Simulation summary

crystal, symmetry, system, functional, electronic density of states near the Fermi level (within about 0.4 eV) [states/eV per atom]
Sn5Ge5Si2, Cm, "neutral Si-on-Ge antisite (next to 2 Ge and 2 Sn), 36-atom cell", HSE06, 0.032